Simulation summary

Within r2SCAN, Mn4Ta3V (#123) is found to have a field gradient Vzz (V) of -0.47 ×10²¹ V/m², a field gradient's asymmetry (V) of 0.00, a quadrupole coupling size (V) of 0.588 MHz and a highest NQR line (V) of 0.126 MHz.

As2Mg2Ra (#164) was studied in r2SCAN+rVV10, where its field gradient Vzz (Ra) equals -15.9 ×10²¹ V/m², its field gradient's asymmetry (Ra) equals 0.00, its field gradient Vzz (Mg) equals -0.009 ×10²¹ V/m², its field gradient's asymmetry (Mg) equals 0.00, its quadrupole coupling size (Mg) equals 0.044 MHz and its highest NQR line (Mg) equals 0.013 MHz.

Sr4YTe5 (I4/m) was studied in r2SCAN+rVV10, where its field gradient Vzz (Sr) equals 1.50 ×10²¹ V/m², its field gradient's asymmetry (Sr) equals 0.15, its quadrupole coupling size (Sr) equals 11.1 MHz, its highest NQR line (Sr) equals 1.84 MHz, its field gradient Vzz (Y) equals 4.10 ×10²¹ V/m² and its field gradient's asymmetry (Y) equals 0.00.

Ag2F6Ru (#12) was studied in r2SCAN, where its field gradient Vzz (Ag) equals -4.29 ×10²¹ V/m², its field gradient's asymmetry (Ag) equals 0.98, its field gradient Vzz (Ru) equals 20.8 ×10²¹ V/m², its field gradient's asymmetry (Ru) equals 0.07, its quadrupole coupling size (Ru) equals 232 MHz and its highest NQR line (Ru) equals 69.4 MHz.

Within r2SCAN, WZ AlAs is found to have a field gradient Vzz (Al) of 0.092 ×10²¹ V/m², a field gradient's asymmetry (Al) of 0.00, a quadrupole coupling size (Al) of 0.326 MHz, a highest NQR line (Al) of 0.098 MHz, a field gradient Vzz (As) of 0.77 ×10²¹ V/m² and a field gradient's asymmetry (As) of 0.00.

CSb2ScY3 (#71) was studied in r2SCAN, where its field gradient Vzz (Sb) equals 6.51 ×10²¹ V/m², its field gradient's asymmetry (Sb) equals 0.14, its quadrupole coupling size (Sb) equals 85.5 MHz and its highest NQR line (Sb) equals 25.5 MHz.

Within r2SCAN, MgAu2Bi (P4/mmm) is found to have a field gradient Vzz (Mg) of 1.05 ×10²¹ V/m², a field gradient's asymmetry (Mg) of 0.00, a quadrupole coupling size (Mg) of 5.05 MHz, a highest NQR line (Mg) of 1.51 MHz, a field gradient Vzz (Bi) of -7.82 ×10²¹ V/m² and a field gradient's asymmetry (Bi) of 0.00.

Co2NNiPd (#123) was studied in r2SCAN, where its field gradient Vzz (Co) equals 4.31 ×10²¹ V/m², its field gradient's asymmetry (Co) equals 0.55, its quadrupole coupling size (Co) equals 43.7 MHz, its highest NQR line (Co) equals 9.07 MHz, its field gradient Vzz (Ni) equals 1.32 ×10²¹ V/m² and its field gradient's asymmetry (Ni) equals 0.00.

CoMgSi (#62) was studied in r2SCAN, where its field gradient Vzz (Mg) equals -1.15 ×10²¹ V/m², its field gradient's asymmetry (Mg) equals 0.33, its quadrupole coupling size (Mg) equals 5.54 MHz, its highest NQR line (Mg) equals 1.63 MHz, its field gradient Vzz (Co) equals -2.05 ×10²¹ V/m² and its field gradient's asymmetry (Co) equals 0.86.

Ag2F5Pd (#15) was studied in r2SCAN, where its field gradient Vzz (Ag) equals 5.52 ×10²¹ V/m² and its field gradient's asymmetry (Ag) equals 0.21.

Co3MnPt12 (#123) was studied in r2SCAN, where its field gradient Vzz (Mn) equals -0.19 ×10²¹ V/m², its field gradient's asymmetry (Mn) equals 0.00, its quadrupole coupling size (Mn) equals 1.51 MHz and its highest NQR line (Mn) equals 0.452 MHz.

Fr2CoCrS4 (Fddd) was studied in r2SCAN+rVV10, where its field gradient Vzz (Cr) equals 1.94 ×10²¹ V/m², its field gradient's asymmetry (Cr) equals 0.78, its quadrupole coupling size (Cr) equals 7.03 MHz, its highest NQR line (Cr) equals 3.86 MHz, its field gradient Vzz (S) equals -4.30 ×10²¹ V/m² and its field gradient's asymmetry (S) equals 0.26.

AgPdF3 (P21/m) was studied in r2SCAN, where its field gradient Vzz (Ag) equals 5.39 ×10²¹ V/m² and its field gradient's asymmetry (Ag) equals 0.12.

Ag2SnTe3 (#9) was studied in r2SCAN+rVV10, where its field gradient Vzz (Sn) equals -8.96 ×10²¹ V/m² and its field gradient's asymmetry (Sn) equals 0.83.

Within r2SCAN+rVV10, Al2Ba3Sb4 (#12) is found to have a field gradient Vzz (Al) of -1.30 ×10²¹ V/m², a field gradient's asymmetry (Al) of 0.12, a quadrupole coupling size (Al) of 4.60 MHz and a highest NQR line (Al) of 1.37 MHz.

O9P2Sb2Zn (#19) was studied in r2SCAN, where its field gradient Vzz (Zn) equals 4.48 ×10²¹ V/m², its field gradient's asymmetry (Zn) equals 0.41, its quadrupole coupling size (Zn) equals 13.2 MHz and its highest NQR line (Zn) equals 3.84 MHz.

Within r2SCAN, B2Co13Nd3 (#191) is found to have a field gradient Vzz (B) of -0.40 ×10²¹ V/m², a field gradient's asymmetry (B) of 0.00, a quadrupole coupling size (B) of 0.391 MHz and a highest NQR line (B) of 0.195 MHz.

Within r2SCAN, Cu7Y3Zn2 (#166) is found to have a field gradient Vzz (Zn) of -3.42 ×10²¹ V/m², a field gradient's asymmetry (Zn) of 0.00, a quadrupole coupling size (Zn) of 10.1 MHz and a highest NQR line (Zn) of 3.03 MHz.

C26H32Cl2MnN4O2 (#2) was studied in r2SCAN+rVV10, where its field gradient Vzz (Mn) equals -2.22 ×10²¹ V/m², its field gradient's asymmetry (Mn) equals 0.79, its quadrupole coupling size (Mn) equals 17.7 MHz, its highest NQR line (Mn) equals 4.84 MHz, its field gradient Vzz (O) equals -12.7 ×10²¹ V/m² and its field gradient's asymmetry (O) equals 0.75.

Within r2SCAN+rVV10, C14H10O2N2Cl2 (#2) is found to have a field gradient Vzz (O) of -14.8 ×10²¹ V/m², a field gradient's asymmetry (O) of 0.42, a quadrupole coupling size (O) of 9.13 MHz, a highest NQR line (O) of 2.65 MHz, a field gradient Vzz (N) of -9.19 ×10²¹ V/m² and a field gradient's asymmetry (N) of 0.94.

LaGaSi (P3m1) was studied in r2SCAN, where its field gradient Vzz (La) equals 5.16 ×10²¹ V/m², its field gradient's asymmetry (La) equals 0.00, its quadrupole coupling size (La) equals 25.7 MHz, its highest NQR line (La) equals 5.51 MHz, its field gradient Vzz (Ga) equals -2.01 ×10²¹ V/m² and its field gradient's asymmetry (Ga) equals 0.00.

Within r2SCAN+U+rVV10, Cl6MnTiTl (#9) is found to have a field gradient Vzz (Tl) of -4.25 ×10²¹ V/m², a field gradient's asymmetry (Tl) of 0.11, a field gradient Vzz (Mn) of 0.39 ×10²¹ V/m², a field gradient's asymmetry (Mn) of 0.91, a quadrupole coupling size (Mn) of 3.12 MHz and a highest NQR line (Mn) of 0.837 MHz.

Within r2SCAN, Cu3Mn3S8 (#166) is found to have a field gradient Vzz (Mn) of 1.64 ×10²¹ V/m², a field gradient's asymmetry (Mn) of 0.57, a quadrupole coupling size (Mn) of 13.1 MHz and a highest NQR line (Mn) of 3.72 MHz.

beta-Cu2O7V2 was studied in r2SCAN+U, where its field gradient Vzz (Cu) equals -17.4 ×10²¹ V/m², its field gradient's asymmetry (Cu) equals 0.53, its quadrupole coupling size (Cu) equals 92.7 MHz, its highest NQR line (Cu) equals 48.5 MHz, its field gradient Vzz (V) equals 3.47 ×10²¹ V/m² and its field gradient's asymmetry (V) equals 0.31.